Simulation summary

formula; space group; case; method; remark; result
Ba1 K1 O6 Ti2; Fm-3m, cubic; -; PBEsol+SOC; -; "DOS near EF (about ±0.2 eV) 0.547 states/eV per atom; largest atomic spin magnetic moment 0.019 μB"
GeSi5C2; Pmm2; +2.4% uniaxial strain along [100]; AM05; -; "DOS near EF (about ±0.2 eV) 0.156 states/eV per atom; energy difference ΔE with respect to the unstrained lattice 1.119 meV per atom; uniaxial stress (+ tensile, − compressive) 1.641 GPa"
As1 Cu3 S4; P-43m, cubic; (111) plane strained biaxially by +1%; r²SCAN+SOC; -; "DOS near EF (about ±0.2 eV) 0.298 states/eV per atom; energy difference ΔE with respect to the unstrained lattice 1.699 meV per atom; mean in-plane normal stress in the tension-positive convention 1.447 GPa"
B27 TiSi; -; (100) plane strained biaxially by +0.8%; r²SCAN; -; "DOS near EF (about ±0.2 eV) 0.279 states/eV per atom; energy difference ΔE with respect to the unstrained lattice 1.797 meV per atom; mean in-plane normal stress in the tension-positive convention 2.398 GPa"
Ni2 P2 Zr1; I4/mmm, tetragonal; (100) plane strained biaxially by +0.5%; HSE06; -; "DOS near EF (about ±0.2 eV) 0.180 states/eV per atom; energy difference ΔE with respect to the unstrained lattice 0.725 meV per atom; mean in-plane normal stress in the tension-positive convention 1.836 GPa"
Ge2 Ni1 Pd2 Ru1; P-4m2, tetragonal; [001] axis strained by +1.5%, remaining dimensions unchanged; LDA; -; DOS near EF (about ±0.2 eV) 0.791 states/eV per atom
ZrAgZn; P-6m2; -; LDA; doubtful; DOS near EF (about ±0.2 eV) 0.549 states/eV per atom
Fe6 Ge1 Zn1; P4/mmm, tetragonal; (001) plane strained biaxially by -0.8%; r²SCAN; -; "DOS near EF (about ±0.2 eV) 0.408 states/eV per atom; spin polarization near the Fermi level -45.82 %; largest atomic spin magnetic moment 2.684 μB; energy difference ΔE with respect to the unstrained lattice 0.856 meV per atom; mean in-plane normal stress in the tension-positive convention -1.245 GPa"
Cu3 Mo1; P6_3/mmc, hexagonal; lattice parameters set to MoIr3 values; AM05; doubtful: the average over energy may be far from the value at the Fermi level itself, and can even change the other way; DOS near EF (about ±0.2 eV) 0.962 states/eV per atom
Ba2 In1 Ni2; R-3m, rhombohedral; pressurized to 1 GPa; r²SCAN; -; DOS near EF (about ±0.2 eV) 1.001 states/eV per atom
ZrVGe; P4/nmm; -; OFR2; -; DOS near EF (about ±0.2 eV) 0.451 states/eV per atom
Nb; -; (001) plane strained biaxially by +1%; vdW-DF-cx; -; "DOS near EF (about ±0.2 eV) 1.545 states/eV per atom; average vF 5.528 10⁵ m/s; energy difference ΔE with respect to the unstrained lattice 2.817 meV per atom; mean in-plane normal stress in the tension-positive convention 2.272 GPa"
N1 Zr3; P6_322, hexagonal; -; rev-vdW-DF2; -; DOS near EF (about ±0.2 eV) 0.700 states/eV per atom
Al4 S2 Se3; C2/m, monoclinic; lattice parameters set to In4Se3S2 values; r²SCAN; -; DOS near EF (about ±0.2 eV) 0.271 states/eV per atom
CaIr2SiGe; I4mm; -; HSE06; -; DOS near EF (about ±0.2 eV) 0.210 states/eV per atom
Cu1 Sn1 Ti2; P4/mmm, tetragonal; -; r²SCAN; -; "DOS near EF (about ±0.2 eV) 0.939 states/eV per atom; average vF 3.110 10⁵ m/s; orientationally averaged unscreened plasma frequency 4.405 eV; free-carrier plasma energy in the ab plane 4.721 eV; ωp ∥ c 3.693 eV; ρ × λ (directional average) 9.878 10⁻¹⁶ Ω m²"
CdSnZn2Te4; C2/m; -; HSE06; -; "DOS near EF (about ±0.2 eV) 0.117 states/eV per atom; Hill shear modulus 25.75 GPa; Young's modulus (Voigt–Reuss–Hill average) 66.72 GPa; νH 0.296; longitudinal wave velocity of the polycrystalline aggregate 3.605 km/s; speed of sound (shear waves, polycrystal) 1.942 km/s"
Al3 Rh1 Ti2; P3m1, trigonal; -; HSE06; -; DOS near EF (about ±0.2 eV) 0.361 states/eV per atom
F2 Fe2 O1 Se2 Sr2; I4/mmm, tetragonal; pressurized to 12 GPa; PBEsol; doubtful: two programs disagree under PBEsol; "DOS near EF (about ±0.2 eV) 0.477 states/eV per atom; spin polarization near the Fermi level -9.75 %"
LaCuSi; P63/mmc; -; LDA; -; DOS near EF (about ±0.2 eV) 0.574 states/eV per atom
Bi1 In2 Sb1 Te6; Cm, monoclinic; shear strain of +6.75% between the [100] and [010] directions; OFR2; doubtful: the k-mesh, or the interpolation on it, may be too coarse; DOS near EF (about ±0.2 eV) 0.087 states/eV per atom
Au1 In1 Sn2; P4/mmm, tetragonal; -; PBEsol; -; "DOS near EF (about ±0.2 eV) 0.388 states/eV per atom; average vF 11.81 10⁵ m/s; Hill shear modulus 7.06 GPa; Young's modulus (Voigt–Reuss–Hill average) 20.49 GPa; single-crystal elastic constant C11 75.49 GPa; single-crystal elastic constant C12 67.19 GPa"
LaCeIr2Ga6; Amm2; +2% biaxial strain in the (001) plane; r²SCAN+SOC; -; "DOS near EF (about ±0.2 eV) 0.977 states/eV per atom; energy difference ΔE with respect to the unstrained lattice 4.598 meV per atom; mean in-plane normal stress in the tension-positive convention 1.851 GPa"
Ti2BC; Amm2; -; N12; -; "DOS near EF (about ±0.2 eV) 0.396 states/eV per atom; average vF 3.941 10⁵ m/s"